Simulation summary

rearranged form of bare monoclinic HfO2(001), then modified (O replaced by 2 F: 5.7 per nm²), recoil ejection of HfF from the surface, kick along the outward normal to the group HfF as a whole, which has 3 Hf-O and 3 Hf-F bonds to the surface and whose Hf lies 1.69 Å below the highest atom, 1.06 nm² cell at 0 K
functional: r²SCAN molecular dynamics
remark: not checked against measurements; may be off, as the trajectory didn't conserve energy well
estimated final outward KE of escaped HfF4 following a recoil of 12.41 eV: 0.26 eV

Si2N2O in Cmc21, Ti on Si's site, net spin 2 μB at charge -2 and 1 μB at charge -3, in a metastable form at charge -2
functional: DD-r²SCAN
remark: one charge is never the lowest (negative U)
ΔQ (-2/-3): 1.69 amu^½ Å
maximum atomic displacement between charge states -2 and -3: 0.25 Å